## (11-20)-oriented ordered In0.6Al0.4As surface (R3m), thickness t = 8.4 Å
DFT (PBEsol) results
conduction band minimum below the vacuum level: 4.03 eV

## (110)-oriented SnPdTh surface (F-43m), thickness t = 9.5 Å
DFT (r2SCAN) results
conduction band minimum below the vacuum level: 3.29 eV

## 1T-platinum(IV) selenide, two-dimensional structure, layer number N = 1
DFT (PBE) results
conduction band minimum below the vacuum level: 4.30 eV

## 2H-stannic sulfide, two-dimensional structure, layer number N = 1
r2SCAN+D3(BJ) results
conduction band minimum below the vacuum level: 5.13 eV
experiment: SnS2 (P-3m1): electron affinity = 4.16 eV (single crystal, 300 K, slight surface contamination, possible band bending, XPS and IPES)

## (001)-oriented aluminum orthophosphate surface (P21), thickness t = 4.5 Å
DFT (PBEsol) results
conduction band minimum below the vacuum level: 2.68 eV

## (0001)-oriented hexagonal trisodium bismuthide surface (P63/mmc), thickness t = 9.6 Å
DFT-LDA results
conduction band minimum below the vacuum level: 2.85 eV

## (110)-oriented indium monoantimonide surface, thickness t = 7.0 Å
hybrid DFT (HSE06) results
conduction band minimum below the vacuum level: 4.11 eV
experiment: electron affinity = 4.59 eV (single crystal, (110) face, photoelectric threshold minus gap)

## stishovite (silicon(IV) oxide), (100) slab, thickness t = 8.4 Å
HSE06@PBE results
conduction band minimum below the vacuum level: 3.38 eV
experiment: SiO2 (amorphous): electron affinity = 0.9 eV (300 K, approximate)

## ordered Sn0.5Ge0.5S (P21/m), two-dimensional structure, layer number N = 1
DFT (r2SCAN) results
conduction band minimum below the vacuum level: 3.77 eV

## ordered Sb2S0.5SeTe1.5, neutral selenium vacancy defect (VSe) (3-fold site) in a sheet, periodic cell with 20 atoms
DFT-LDA results
remark: doubtful
conduction band minimum below the vacuum level: 4.41 eV

## 2H-SiC (P63mc), (10-10) surface, 10.7 Å film, hydrogen-capped
DFT (PBEsol) results
conduction band minimum below the vacuum level: 2.35 eV

## LiInO2 (I41/amd), (100) surface, 4.3 Å film
HSE06@PBE results
conduction band minimum below the vacuum level: 3.39 eV

## (11-20)-oriented ordered CdS0.25Se0.25Te0.5 surface (R3m), thickness t = 6.6 Å
hybrid DFT (HSE06) results
conduction band minimum below the vacuum level: 3.69 eV

## CsInTe3 (P21/c), (010) surface, 6.6 Å film
HSE06@PBE results
conduction band minimum below the vacuum level: 2.55 eV

## ordered In0.5Ga0.5Se (P-3m1), two-dimensional structure, layer number N = 1
PBE+D3(BJ) results
remark: doubtful
conduction band minimum below the vacuum level: 4.45 eV

## SnSSe (P63mc), two-dimensional structure, thickness of 4 layers
MS2 results
remark: doubtful
conduction band minimum below the vacuum level: 5.95 eV

## (010)-oriented Ga5InAs6 surface (Cm), thickness t = 12.2 Å
DFT-LDA results
conduction band minimum below the vacuum level: 4.15 eV

## W3SeS5, two-dimensional structure
DFT (PBEsol) results
remark: doubtful
conduction band minimum below the vacuum level: 3.56 eV

## ordered Cd0.5Zn0.5Te, (110)-cut slab, thickness: approx. 9 Å
HSE06@PBE results
conduction band minimum below the vacuum level: 3.30 eV

## (0001)-oriented β-trigermanium tetranitride surface, thickness t = 4.6 Å
PBEsol+D3 results
conduction band minimum below the vacuum level: 5.58 eV

## (11-20)-oriented ordered Ge0.75Si0.25 surface (P3m1), 9.9-Å-thick slab passivated with hydrogen
PW91 results
conduction band minimum below the vacuum level: 3.44 eV

## LaYO3 (P-3m1), (11-20) surface, 3.8 Å film
r2SCAN+D3(BJ)-ATM results
conduction band minimum below the vacuum level: 1.24 eV

## (11-20)-oriented CuPt-ordered In0.5Ga0.5P surface (R3m), thickness t = 6.1 Å
HSE06@PBE results
conduction band minimum below the vacuum level: 4.50 eV

## PbBr2 (P63mc), sheet, 1 layer
DFT-LDA results
conduction band minimum below the vacuum level: 4.46 eV